{"compound": "bare W(110)", "system": "Si atom (bonded to H and 3 Cl) of intact adsorbed SiHCl3, coverage 0.88 per nm²", "method": "r2SCAN+rVV10", "remark": "at best metastable, as a reacted form is lower", "silicon–hydrogen bond length [Å]": 1.47, "min. Si-Cl bond distance [Å]": 2.04, "maximum Si–Cl bond length [Å]": 2.05, "z coordinate relative to the highest non-hydrogen atom of the slab without adsorbate [Å]": 3.5}
{"compound": "β-Si3N4", "space_group": "#176", "system": "substitutional Ag on the Si site, total magnetization (μB): 1 for q = -2, 0 for q = -3", "method": "DD-r2SCAN", "remark": "such barriers missed their lab check, and real ones can be far lower", "Marcus barrier for electron capture in charge state -2 [eV]": 2.39}
{"compound": "CH3CH(CH3)CH(CH3)CH3 adsorbed on Ru/Si-terminated CsCl-type RuSi(110)", "method": "r2SCAN+rVV10//rev-vdW-DF2", "remark": "the same calculation in rev-vdW-DF2 missed its lab check", "adsorption energy, with more negative values meaning stronger binding [eV]": -0.71, "reaction energy of formation from gaseous CH4 and gaseous H2 [eV]": 2.88}
{"compound": "amorphous Al2O3 with 7.2 OH per nm²", "system": "tetrakis(dimethylamido)hafnium adsorbed on a full inhibitor layer of aniline (bound by aniline + OH* → C6H6N* + H2O; 4.5 per nm²), 1.11 nm² cell", "method": "optB88-vdW//r2SCAN+rVV10", "remark": "not checked against measurements; one patch of a glass that a learned potential made; the slab has a lower form", "adsorption energy of the intact molecule, negative when bound [eV]": -0.94}
{"compound": "Al(acac) adsorbed on Mo(321)", "system": "acac: acetylacetonate", "method": "optB88-vdW//rev-vdW-DF2", "remark": "the same calculation in rev-vdW-DF2 missed its lab check", "formation energy w.r.t. Al(s) + CH4(g) + H2O(g) + H2(g) [eV]": 0.56}
{"compound": "bond-breaking step that turns adsorbed SiClI3 into adsorbed SiClI2 plus iodine adatom on Co/Si-terminated CoSi(100)", "method": "rev-vdW-DF2", "remark": "this method missed its lab check; an adsorbate has partly split", "energy barrier for the surface reaction from the adsorbed initial state [eV]": 0.03}
{"compound": "NiAl(110) (clean surface)", "system": "O atom (in Cl3MoO; bonded to Mo, and to Al of the surface) of reacted MoOCl4 (split into Cl3MoO (on Al and Ni) and Cl (on Al and Ni)), surface coverage 1.08 nm⁻²", "method": "PBEsol ΔSCF on r2SCAN+rVV10 geometries", "remark": "not checked against measurements; other products may be lower", "ΔEB(O 1s) relative to Mo-bonded O in MoOCl4 gas with the surface's pre-adsorption work function added [eV]": -3.98}
{"compound": "bulk SiGe (F-43m) in which 0.926% of the silicon sites are occupied by nitrogen (impurity density 2.2×10²⁰ cm⁻³)", "system": "periodically doped ordered alloy, neutral impurities, r2SCAN cell parameters from before doping, excluding SOC", "method": "DFT (r2SCAN)", "remark": "not checked against measurements", "calculated ⟨E⟩ − Ev of the minority-spin impurity band in the bandgap [eV]": 0.49, "calculated lower edge of the minority-spin impurity band in the gap relative to the VBM [eV]": 0.30, "calculated top of the minority-spin in-gap impurity band relative to the VBM [eV]": 0.54, "percentage occupancy of the spin-down (minority) impurity band in the gap [%]": 24, "projection of the spin-down (minority) in-gap impurity band onto the N atom [%]": 12, "degree of localisation of the minority-spin in-gap impurity band on the atoms neighbouring N [%]": 34}
{"compound": "wurtzite AlN", "system": "Au interstitial migration, path: the lowest for long-range travel within one plane, charge -1", "method": "DFT (PBEsol)", "remark": "a rival form or path lies close; not checked against measurements", "lowest eigenvalue of the saddle-point elastic dipole tensor relative to the orientation-averaged ground state (positive for lattice expansion) [eV]": 0.6, "middle eigenvalue of ΔP = P_saddle − ⟨P_ground state⟩, with ⟨ ⟩ the average over orientations (positive for lattice expansion) [eV]": 3.5, "highest principal value of the activation elastic dipole tensor (saddle point minus orientation-averaged ground state, positive for expansion) [eV]": 6.6}
{"compound": "non-crystalline In-Ga oxide of metal composition In:Ga = 1:1", "system": "O atom (bonded to 3 In; to 4 In and 1 Ga without the defect; 3.53 Å from the defect) at an O vacancy holding two H (charge +2; as one H on metal and a hydroxyl; the missing O was bonded to 1 In and 2 Ga; nearest metals Ga at 1.8 Å, Ga at 1.9 Å, In at 2.4 Å, Ga at 3.4 Å and In at 3.8 Å)", "method": "HSE06 on r2SCAN geometries", "remark": "such values missed their lab check; a learned potential made the glass", "¹⁷O C_Q [MHz]": 5.67}
{"compound": "gas-phase ion-pair formation e⁻ + GeCp(OH) → GeCp⁺ + OH⁻ + e⁻", "method": "B2GP-PLYP-D3(BJ)//ωB97X-D3(BJ)", "remark": "not checked against measurements", "thermochemical threshold Eth(0 K) [eV]": 7.61}
{"compound": "the aqueous equilibrium [RuF2(H2O)4]⁺ + F⁻ ⇌ [RuF3(H2O)3] + H2O", "method": "PBE0-D3(BJ)/SMD//B3LYP-D4 with 12 explicit outer waters", "remark": "the same calculation in ωB97M-V/SMD missed its lab check; the method's mean absolute error on like measurements is 2.2 log units", "log10 of the association constant at 25 °C": -1.8}
{"compound": "hcp Ru (11-22)[1-100] symmetric tilt grain boundary containing Mo", "system": "most energetically favourable site, 1 impurity atom per 0.95 nm²", "method": "DFT (r2SCAN)", "d_min(Mo-Ru) at the Mo solute [Å]": 2.66, "Bader charge on the Mo solute atom [e]": 0.84, "atomic volume of the Mo solute (Voronoi) [Å^3]": 14.4}
{"compound": "reaction [Sn(H2O)5]²⁺ + Cl⁻ ⇌ [SnCl(H2O)3]⁺ + 2 H2O in aqueous solution", "method": "PBE0-D3(BJ)/SMD//B3LYP-D4 with 12 explicit outer waters", "remark": "the same calculation in ωB97M-V/SMD missed its lab check; the method's mean absolute error on like measurements is 2.2 log units", "log10 of the association constant at 25 °C": -0.7}
{"compound": "2×2 Ga adatom structure of clean GaN(000-1)", "system": "reaction SiH4(g) → SiH3* + H* (dissociative adsorption; SiH3 goes to the Ga adatom and H to the N rest atom) at an adatom and the nearest rest atom (bare Ga and bare N), surface supercell of 1.05 nm²", "method": "rev-vdW-DF2//r2SCAN+rVV10", "remark": "not checked against measurements", "adsorption energy prior to reaction, negative for binding [eV]": -0.31, "reaction energy from separated reactants to product [eV]": -2.81}
{"compound": "amorphous Si36N22C28H54 (SiCN:H, [H] = 39 at.%)", "system": "reaction Si-CH3 + CH3OH → Si-OCH3 + CH4 of one molecule with one Si-CH3 bond, attack on Si bonded to 2 N and 2 C, cleaving one 1.86 Å bond to C that carries 3 H and 1 Si, at 110°, 111° and 112° to that bond, site chosen for low TS energy", "method": "rev-vdW-DF2 on r2SCAN+rVV10 geometries", "remark": "the same calculation in r2SCAN+rVV10 missed its lab check on reaction energies; the glass is a bond-switching model", "E_products − E_reactants (free molecule and empty glass as reactants, byproduct removed to the gas phase) [eV]": -1.26}
{"compound": "an isolated pair of neutral Cl and La atoms", "system": "lowest electronic state found, classical scattering by the repulsive part of the potential, Cl striking La at rest, by laboratory energy", "method": "scalar-relativistic r2SCAN", "remark": "not checked against measurements", "Sn(E = 126 eV) [eV Å²]": 192, "Sn(E = 377 eV) [eV Å²]": 345, "Sn(E = 1255 eV) [eV Å²]": 566, "Sn(E = 3766 eV) [eV Å²]": 829}
{"compound": "monoclinic HfO2", "space_group": "#14", "system": "substitutional Co on the Hf site, total magnetization (μB): 4 for q = -1, 3 for q = -2", "method": "hybrid DFT (HSE06)", "remark": "such values missed their lab check", "reorganization energy in charge state -1, from the optimized geometry of charge state -2 [eV]": 0.94, "dimensionless Huang–Rhys coupling constant S for the defect relaxing in charge state -1 from its charge -2 geometry": 19, "effective vibrational energy ħΩ of the charge -1 state along the -1/-2 configuration coordinate [meV]": 41, "reorganization energy in charge state -2, from the optimized geometry of charge state -1 [eV]": 0.99, "dimensionless Huang–Rhys coupling constant S for the defect relaxing in charge state -2 from its charge -1 geometry": 21, "effective vibrational energy ħΩ of the charge -2 state along the -1/-2 configuration coordinate [meV]": 39}
{"compound": "dissociation of adsorbed O2 into 2 adsorbed O atoms on Ir(111) at an O precoverage of 9.7 nm⁻²", "system": "A = 1.03 nm²", "method": "optB88-vdW//rev-vdW-DF2", "remark": "not checked against measurements; the layer rearranges into a higher form than its reference, and a lower one may exist; the search may have missed a lower arrangement of the layer", "ΔrE for separately adsorbed species [eV]": -1.10}
{"compound": "an isolated pair of neutral Ne and Hf atoms", "system": "lowest electronic state found, the interaction energy over the bare nuclei's repulsion", "method": "scalar-relativistic r2SCAN", "remark": "not checked against measurements; lacks spin-orbit coupling, which matters here", "ratio of the interatomic potential to the unscreened nuclear Coulomb repulsion at 2.4 Å": 8.75e-05, "ratio of the interatomic potential to the unscreened nuclear Coulomb repulsion at 2.6 Å": 5.8e-05, "ratio of the interatomic potential to the unscreened nuclear Coulomb repulsion at 2.8 Å": 4.08e-05, "ratio of the interatomic potential to the unscreened nuclear Coulomb repulsion at 3 Å": 2.86e-05, "ratio of the interatomic potential to the unscreened nuclear Coulomb repulsion at 3.25 Å": 1.59e-05}
{"compound": "LiF (100)", "system": "reaction Li* + pyridine(g) → Li(py)* (py = pyridine) at a top Li atom (originally bonded to 5 F), cell area 1.18 nm²", "method": "RPBE//r2SCAN+rVV10", "remark": "not checked against measurements", "ΔE_uptake of the ligand [eV]": -0.04}
{"compound": "the gas-phase silylation Ir(CH2CHCH2)(CO)3 + SiH4 → Ir(SiH3)(CO)3 + CH3CHCH2", "method": "transition-state theory with Eckart tunneling on PW6B95-D3(BJ)//ωB97X-D3(BJ)", "remark": "not checked against measurements; part of the path wasn't followed, so the barrier may be higher; one step's saddle wasn't found in DFT", "common logarithm of the high-pressure limiting rate coefficient in cm³ molecule⁻¹ s⁻¹ at 100 °C": -22.1, "common logarithm of the high-pressure limiting rate coefficient in cm³ molecule⁻¹ s⁻¹ at 200 °C": -20.2, "common logarithm of the high-pressure limiting rate coefficient in cm³ molecule⁻¹ s⁻¹ at 300 °C": -18.9, "common logarithm of the high-pressure limiting rate coefficient in cm³ molecule⁻¹ s⁻¹ at 400 °C": -17.9}
{"compound": "the reaction AlFI* → AlF* + I* on Al/Co-terminated CoAl(110)", "method": "optB88-vdW//rev-vdW-DF2", "remark": "this method puts whole depositions too far uphill; a bond is so stretched that an adsorbate may be little more than its pieces", "ΔrE for separately adsorbed species [eV]": -0.16}
{"compound": "free pair of neutral lanthanum and tantalum atoms", "system": "lowest-lying state found, classical elastic scattering, repulsive part of the interaction, La initially at rest, vs. Ta lab kinetic energy", "method": "scalar-relativistic r2SCAN", "remark": "not checked against measurements", "Sn(E = 230 eV) [eV Å²]": 628, "Sn(E = 691 eV) [eV Å²]": 1250, "Sn(E = 2303 eV) [eV Å²]": 2420, "Sn(E = 6908 eV) [eV Å²]": 4110}
{"compound": "gaseous Ni(CO)3(NH3)", "system": "name: amminetricarbonylnickel", "method": "r2SCAN-D4//ωB97X-D3(BJ)", "remark": "not checked against measurements", "adiabatic electron affinity EA_ad (anion fragments into a weakly bound complex) [eV]": 0.91, "VDE (fragmented anion, loosely held together) [eV]": 1.65}
{"compound": "the gas-phase dissociative electron attachment e⁻ + GaCl(NMe2) → GaCl + NMe2⁻", "method": "CCSD(T)//ωB97X-D3(BJ)", "remark": "not checked against measurements", "thermochemical threshold Eth(0 K) [eV]": 0.39}
{"compound": "non-crystalline TiO2 with 4.1 surface OH groups per square nanometer", "system": "reaction O-H* + Ru(tmm)(CO)3 → O-Ru(CO)3(tmm·H)* (Ru(tmm)(CO)3 = tricarbonyl(trimethylenemethane)ruthenium) at a full inhibitor layer of butanethiol (bound by BuSH + OH* → C4H9S* + H2O; 2.7 per nm²), 10 Pa gas pressure, 1.46 nm² cell", "method": "transition-state theory on r2SCAN+rVV10", "remark": "not checked against measurements; a higher saddle may lie on the way; a surface atom is drawn up, over an unknown barrier; an unconfirmed saddle; one patch of a glass that a learned potential made; the product can fall back, so it assumes a further step that takes 1 s; with estimated vibrations", "log10 of the site-normalized net reaction rate in s⁻¹ at 150 °C, with competing channels neglected": -13.7, "log10 of the site-normalized net reaction rate in s⁻¹ at 250 °C, with competing channels neglected": -11.7, "log10 of the site-normalized net reaction rate in s⁻¹ at 350 °C, with competing channels neglected": -11.9}
{"compound": "bond-breaking step that turns adsorbed CH3CH into adsorbed CH3C plus hydrogen adatom on N/Ti-terminated TiN(100)", "method": "harmonic transition-state theory on RPBE//rev-vdW-DF2", "log10(k1/s⁻¹), forward step, T = 200 °C": 3.7, "log10(k1/s⁻¹), forward step, T = 300 °C": 5.4, "log10(k1/s⁻¹), forward step, T = 400 °C": 6.6, "log10 of the reverse rate coefficient in s⁻¹ per surface site at 300 °C, for unit coverages of the reacting species": 10.1}
{"compound": "CaAl2Si2", "space_group": "P-3m1", "system": "r2SCAN structure", "method": "PBEsol + Boltzmann transport with a constant mean free path", "remark": "the same calculation in r2SCAN missed its lab check; a component's sign depends on the scattering that is assumed; may not be converged; so anisotropic that a polycrystal's value can lie far from the mean", "initial slope dρ_H/dB of the ordinary Hall resistivity for B ∥ a at 295 K (negative if electron-like) [×10⁻¹⁰ m³/C]": 7.62, "low-field ordinary Hall coefficient RH at 295 K for B ∥ c [×10⁻¹⁰ m³/C]": -12.5, "295 K ordinary Hall coeff. (low field, avg. over directions, − for electrons, + for holes) [×10⁻¹⁰ m³/C]": 0.931}
{"compound": "Ni adatom on free-standing monolayer 2H-WSe2", "method": "rev-vdW-DF2", "remark": "such values missed their lab check", "(+1/0) donor level above the valence band [eV]": -0.28, "(+1/0) donor level below the conduction band [eV]": 1.88, "vacuum-referenced (+1/0) charge transition level [eV]": -5.59}
{"compound": "Cl on O's site in free-standing monolayer SnO", "method": "hybrid DFT (HSE06)", "remark": "the same atoms are lower as another defect; not checked against measurements", "formation energy when neutral (from Cl2 gas and O2 gas) [eV]": 2.72}
{"compound": "gaseous BH2(NH3)", "system": "name: amminedihydridoboron", "method": "binary-encounter-Bethe (BEB) theory on Hartree-Fock orbitals with an ωB97M-V threshold", "remark": "not checked against measurements", "total electron ionization cross section at 50 eV [Å²]": 6.55, "total electron ionization cross section at 70 eV [Å²]": 6.64, "total electron ionization cross section at 100 eV [Å²]": 6.24, "total electron ionization cross section at 200 eV [Å²]": 4.75, "total electron ionization cross section at 500 eV [Å²]": 2.71, "total electron ionization cross section at 1000 eV [Å²]": 1.63}